compound	symmetry	case	theory	remark	result
Ti5Si3	P6_3/mcm	Si_Ti-V_Ti pair	RPBE	the same calculation in r2SCAN missed its lab check on diffusion in compounds; a lower path may exist; uses lower magnetic states in which it wasn't relaxed; the path runs obliquely to this direction	migration barrier (along c) 1.64 eV; activation energy of diffusion, formation plus migration (along c, stoichiometric crystal at 300 °C) 7.31 eV
a-InGaZnO4 (cooling rate 3 K/ps)	-	In atom (bonded to 5 O; 2.68 Å from the defect) at interstitial H (charge +1; as a hydroxyl; nearest metals Ga at 2.2 Å, Zn at 2.4 Å, Zn at 2.4 Å, Zn at 2.5 Å and In at 2.7 Å)	DFT (r2SCAN)	such values missed their lab check, which had only other elements; a learned potential made the glass	quadrupole coupling C_Q of ¹¹⁵In 288 MHz; field-gradient asymmetry η 0.29
O vacancy with added F near the interface of Al2O3 on cation-terminated In0.5Ga0.5As(001)	-	0.1 Å into In0.5Ga0.5As from interface 1 (cation-terminated top (001) face of In0.5Ga0.5As, in contact with Al2O3)	hybrid DFT (HSE06)	one site in one model	net spin moment (charge state 0) 1 μB; length of the F atom's shortest bond, to Al (charge state 0) 1.734 Å; intrinsic atomic orbital (IAO) charge of the F atom (charge state 0) -0.50 e; largest Hirshfeld spin of one atom, on In (charge state 0) 0.37 μB
an extra B atom in amorphous Ta4N5	-	in one cell, at the highest saddle of the easiest endless path, with nearby atoms N 1.44, N 1.46, Ta 2.36, Ta 2.39, Ta 2.41, Ta 2.62, Ta 2.77 Å away	DFT (r2SCAN)	a learned potential made the glass	imaginary vibrational frequency of B in the fixed host (lowest of three modes) 138 cm⁻¹; vibrational frequency of B in the fixed host (middle of three modes) 678 cm⁻¹; vibrational frequency of B in the fixed host (highest of three modes) 1003 cm⁻¹
hydroxylated monoclinic HfO2(001) surface (7.6 bridging OH/nm²)	-	Zr atom (in C11H24N3Zr; bonded to 3 N and 2 C, and to 2 O of the surface) of reacted ZrCp(NMe2)3 (turned into C11H24N3Zr (with H from the slab, on Hf and O)), coverage 0.95 × 10¹⁴ cm⁻²	HSE06 ΔSCF on r2SCAN+rVV10 geometries	its lab check passed, but had no case like this; its calibration, in a metal, may not carry over; other products may be lower; less sure for a transition metal in a compound	core-level Zr 3d5/2 binding energy (from the vacuum level of the adsorbate-free surface, calibrated to one measured line) 186.04 eV
(0001) face of alpha-quartz SiO2 bearing 9.7 fluorine atoms per square nanometer	-	etch step (*O)SiF3 + H(g) → *O• + SiHF3(g) (H• breaking the last Si-O back bond, from the Si side; once the site has reacted with 1 HF), periodic slab with a lateral area of 1.44 nm²	HSE06-D3(BJ)//r2SCAN+rVV10 with a ωB97M-V cluster correction	not checked against measurements	adsorption energy before reaction (negative if bound) 0.03 eV; reaction energy (from the separated reactants to the separated products) 2.13 eV; reaction energy (from the separated reactants to the adsorbed products, before desorption) 1.71 eV; desorption energy of the gaseous product 0.42 eV
atomic H adsorbed on Al/Co-terminated CoAl(110) precovered with 17.6 Co per nm²	-	0.91 nm² cell	rev-vdW-DF2	-	net Bader charge on the adsorbate -0.31 e; work function change on adsorption 0.00 eV; highest harmonic wavenumber of the adsorbate 1067 cm-1
amorphous Ga-Zn-O with Ga:Zn = 5:1	-	Ga atom (bonded to 4 O; to 5 O without the defect; 3.33 Å from the defect) at interstitial H (charge +1; as a hydroxyl; nearest metals Ga at 2.4 Å, Ga at 2.5 Å, Ga at 2.5 Å, Zn at 3.0 Å and Ga at 3.1 Å)	LAK on r2SCAN geometries	such values missed their lab check; a learned potential made the glass	quadrupole coupling C_Q of ⁷¹Ga 8.6 MHz
the reaction Ru(tmm)(CO)3* + O* → Ru(tmm)(CO)2* + CO2* on Ru(10-15) precovered with 8.9 O per nm²	-	1.69 nm² cell, tmm: trimethylenemethane	rev-vdW-DF2	this method missed its lab check on clean surfaces' barriers; the layer rearranges into a higher form than its reference, and a lower one may exist; an adsorbed state may be short-lived; the layer rearranges into a lower form than its reference; the layer has a lower arrangement that the search missed; the barrier may be far too high, as the path may not begin at the reactant's lowest pose; the search may have missed a lower arrangement of the layer; the barrier may be too low, as DFT didn't follow the whole path; DFT didn't follow the whole path	activation barrier from the separately adsorbed reactants 1.62 eV
Mo(110) surface with θ_O = 0.5 ML in threefold hollow sites and (2×1) order	-	one impact of a neutral 35 eV Ar atom, along the surface normal, aiming point 0.1 Å from the uppermost Mo atom, trajectory missing O 1.1 Å above the top by 1.77 Å and O 1.1 Å above the top by 1.78 Å, 0 K slab, at the instant of maximum force on the projectile	PBEsol on r2SCAN geometries	not checked against measurements; one trajectory, not a mean	potential energy (relative to the slab at rest and the projectile far away) 22.97 eV
MgO	Fm-3m	Ga on Mg's site next to N on O's site, charge -1, spin 1/2, about C4v symmetry, nucleus: Mg with 6 O at 1.97 to 2.12 Å, 4.46 Å from the atom with the most spin	DD-PBE0 on HSE06 geometries	this charge is never the stable one; the isotropic part lacks core polarization	isotropic ²⁵Mg hyperfine coupling a -8.90 MHz; axial ²⁵Mg hyperfine coupling b (A∥ = a + 2b) -0.44 MHz
extra hydrogen atom in an interstitial position near the boundary between HfO2 (amorphous) and WSe2 (monolayer)	-	5.6 Å into the amorphous HfO2 from interface 2, bonded to 1 O at charge +1, bonded to 3 Hf at charge -1, Fermi level at the VBM of monolayer WSe2, against H2 molecules	r2SCAN+rVV10	one site in one model; not checked against measurements	formation energy (charge +1) -0.63 eV; formation energy (charge 0) 2.40 eV; formation energy (charge -1) 2.00 eV
InGaZnO4 (R3m) doped with hafnium to 4.9×10²⁰ atoms/cm³ (4% of the indium sites)	-	Ga–Zn layer-segregated crystal, periodically repeated neutral dopant, fixed undoped r2SCAN cell, 3m-symmetric site, no spin–orbit coupling	LAK on r2SCAN geometries	the same calculation in HSE06 missed its lab check; another form is close in energy, and other methods may prefer it	rise of the absorption edge (undoped host with as many electrons in rigid bands) 0.766 eV; optical effective mass (undoped host with as many electrons in rigid bands) 0.359 m_e; unscreened plasma energy (undoped host with as many electrons in rigid bands) 1.37 eV
anatase TiO2/SiO2 (100) superlattice	-	2 and 1 cation planes in turn, stress-free, space group P1, the ideal anatase cell's axes, single domain at 0 K and fixed strain	DFT (PBEsol)	the same calculation in r2SCAN+rVV10 missed its lab check	lowest principal static permittivity 21.7; middle principal static permittivity 28.8; highest principal static permittivity 37.0
amorphous 10:1:1 indium-gallium-zinc oxide	-	O atom (bonded to 3 In; 2.81 Å from the defect) at an O vacancy holding one H (charge -1; as H on metal; the missing O was bonded to 3 In; nearest metals In at 1.8 Å, In at 2.2 Å, In at 2.2 Å, In at 2.9 Å and In at 3.6 Å)	HSE06 on r2SCAN geometries	such values missed their lab check; a learned potential made the glass; it may ionize in a larger cell; metals trap two of the electrons, and in HSE06 such forms are almost never as stable as charge +1	quadrupole coupling C_Q of ¹⁷O 6.32 MHz
ordered Hf0.5Zr0.5O2	Pc	(Ga_Hf–Ti_Hf) defect complex, -1 charge state, polar o-phase, Hf and Zr ordered on alternate (001) planes	DFT (r2SCAN)	such values missed their lab check	initial-state O 1s binding-energy shift from the perfect crystal (one atom 2.8 Å from the defect's centre, the higher in value of 2 sorts there) -0.07 eV; initial-state O 1s binding-energy shift from the perfect crystal (one atom 3.1 Å from the defect's centre) -0.37 eV; initial-state O 1s binding-energy shift from the perfect crystal (one atom 3.2 Å from the defect's centre) -0.08 eV; initial-state O 1s binding-energy shift from the perfect crystal (one atom 3.7 Å from the defect's centre, the lower in value of 2 sorts there) -0.14 eV; initial-state O 1s binding-energy shift from the perfect crystal (one atom 3.7 Å from the defect's centre, the higher in value of 2 sorts there) -0.08 eV; initial-state O 1s binding-energy shift from the perfect crystal (one atom 3.9 Å from the defect's centre, the lower in value of 2 sorts there) -0.23 eV
lattice diffusion of Mg in fcc Cu	-	-	DFT (PBEsol)	the same calculation in r2SCAN missed its lab check	activation energy including any defect formation 1.88 eV
amorphous 2:1:1 indium-gallium-zinc oxide	-	In atom (bonded to 6 O; 3.60 Å from the defect) at an O vacancy holding one H (charge +1; as H on metal; the missing O was bonded to 1 In, 2 Ga and 1 Zn; nearest metals Ga at 1.8 Å, Zn at 1.8 Å, In at 2.2 Å, Ga at 2.9 Å and In at 3.7 Å)	LAK on r2SCAN geometries	such values missed their lab check, which had only other elements; a learned potential made the glass	quadrupole coupling C_Q of ¹¹⁵In -151 MHz
amorphous In-Zn-O with In:Zn = 5:1	-	O atom (bonded to 3 In; 3.63 Å from the defect) at an O vacancy (charge 0; the missing O was bonded to 3 In; nearest metals In at 1.8 Å, In at 1.9 Å, In at 2.2 Å, Zn at 3.4 Å and Zn at 3.5 Å)	DFT (r2SCAN)	such values missed their lab check; a learned potential made the glass; it may ionize in a larger cell; includes a lasting rearrangement of the glass	quadrupole coupling C_Q of ¹⁷O 3.26 MHz; field-gradient asymmetry η 0.38
gas-phase reaction [BMe2(OAc)]2 → 2 BMe2(OAc)	-	-	ωB97M-V//PBE0-D3(BJ)	not checked against measurements	Gibbs energy of reaction at 298 K and 1 bar 3 kJ/mol; Gibbs energy of reaction at 500 K and 1 bar -37 kJ/mol; Gibbs energy of reaction at 700 K and 1 bar -76 kJ/mol
the second intermediate in the aqueous cleavage of the Si-N bond of Si(NH2)F2-N(SiH3)2 (a cluster model of silicon nitride) by two HF	-	3 further explicit waters, etchant at 1 mol/L, its parts already together, associative path; at this point: adduct	B3LYP-D4/C-PCM	-	Si-N distance (bond to the leaving group) 1.813 Å
Al3Ti	I4/mmm	free-standing (112) nanofilm (thickness 1.37 nm), D0₂₂ structure, 6 atomic layers	RPBE on rescaled r2SCAN geometries	not checked against measurements	excess energy over the bulk crystal (0 K) 0.203 eV/atom; excess energy per nominal surface area (0 K) 1.39 J/m²
H-terminated diamond(111) (one H per surface C atom)	-	band of the symmetric N-C stretch of CH3 bonded to N (mixed with the motion of the slab's own bonds; 4 modes per cell) at the reacting site after the step C-H* + Hf(NMe2)4 → C-Hf(NMe2)3* + HNMe2, lateral cell size 0.9 nm²	rev-vdW-DF2	not checked against measurements; the product may have lower forms; less sure, as it couples to atoms that were held	infrared intensity (per cell, field normal to the surface) 19 km/mol
Si0.5Ge0.5(100)(2×1) surface with one chlorine atom bonded to each end of every dimer	-	C atom (bonded to H and 2 C; one of 3 alike) of intact adsorbed pyridine, coverage 0.82 × 10¹⁴ cm⁻²	r2SCAN ΔSCF on r2SCAN+rVV10 geometries	not checked against measurements; one random arrangement of the alloy; a bond of the surface opens; less sure, as electrons probably drifted into a level that the hole pulls down	core-level C 1s binding-energy shift (relative to C bonded to H and 2 C in gaseous pyridine, a mean over 3 such atoms) 0.52 eV; final-state (screening) part of the C 1s shift (relative to C bonded to H and 2 C in gaseous pyridine, a mean over 3 such atoms) -1.69 eV
gaseous BHFCl	-	name: chlorofluoroborane	G0W0@ωB97X-D3(BJ)//ωB97X-D3(BJ)	not checked against measurements	binding energy of occupied level 8 (counted from the highest, with levels of like energy grouped) 26.3 eV; binding energy of occupied level 9 (counted from the highest, with levels of like energy grouped) 38.7 eV
gaseous CoCl2(PH3)	-	name: dichloro(phosphine)cobalt	binary-encounter-Bethe (BEB) theory on G0W0 levels//ωB97X-D3(BJ)	not checked against measurements	peak total electron-impact ionization cross section 14.4 Å²; electron energy at the peak of the ionization cross section 78 eV
cubic AlAs	-	V_Al defect, N↑ − N↓ equivalent to 1 μB at q = -2 and 0 μB at q = -3	DFT (r2SCAN)	the carrier changes its orbital on the way; from an extrapolated curve; such barriers missed their lab check, and real ones can be far lower	Marcus capture barrier (electron capture at charge -2) 0.11 eV; Marcus capture barrier (hole capture at charge -3) 0.75 eV
wurtzite AlN	P6_3mc	(Ca_Al–S_N) defect complex, charge +1, spin 1/2, about Cs symmetry, nucleus: Al with 4 N at 1.86 to 1.90 Å, 1.9 Å from the atom with the most spin, mean of 2 alike	DD-PBE0 on HSE06 geometries	the isotropic part lacks core polarization	isotropic ²⁷Al hyperfine coupling a -27.8 MHz; axial ²⁷Al hyperfine coupling b (A∥ = a + 2b) 0.78 MHz
aqueous cleavage of the In-O bond of In(OH)2(H2O)-OGa(OH)2(H2O) (a cluster model of an oxide of In, Ga, Zn or Sn, such as IGZO or ITO) by H2O2 (keeping its O-O bond)	-	extra explicit waters: 3, etchant: 1 M, path: new group binds to the metal first	r2SCAN-D4/SMD//B3LYP-D4	this method missed its lab check; includes the metal's uptake of water; the metal may hold too few waters; forms with a further bridge, which can be much lower, were left out	Gibbs energy of the reactant complex relative to the separated reactants (25 °C) -59.1 kJ/mol; Gibbs energy of the third transition state relative to the separated reactants (In-O breaks, 25 °C) -21.9 kJ/mol
CuCl(110) surface	-	reaction Cu* + N2H4(g) → Cu(N2H4)* at a top Cu atom (originally bonded to 3 Cl), lateral cell area of 1.60 nm²	r2SCAN+rVV10	not checked against measurements; the whole slab distorted, so it may not be the real surface	reaction energy of the ligand's uptake -1.06 eV
ordered Ga0.125Al0.875N	Cm	Ba_Al defect, ordered-alloy cell, site 2a, N coordination number 4, mean distance to these N atoms 1.90 Å, with elemental reference states as the atomic chemical potentials	rev-vdW-DF2 with HSE06 band edges	not converged with the cell's size; not checked against measurements	formation energy with Fermi level in mid gap 6.42 eV; most stable charge with Fermi level in mid gap -1 e
Si-Si bond cleavage in SiH(SiH3)2-SiH3 (a cluster model of silicon) by F⁻ in aqueous solution	-	without additional explicit water molecules, etchant 1 mol L⁻¹, associative route	DLPNO-CCSD(T)/CBS//B3LYP-D4 plus ωB97M-V/SMD solvation	this method missed its lab check; the change with temperature is unreliable; rough, as its top isn't a saddle; with so few waters the barrier may be far off	log10 of the Eyring rate per bond in s⁻¹ (80 °C, 1 mol/L of etchant) 3.7